Simulation summary

Fe4NiPd3B8 (iron nickel palladium boride) (No. 8) | r²SCAN | excess enthalpy over a mechanical mixture of Pmn21 FeNiB2 and Pmn21 FePdB2: 21.25 meV per atom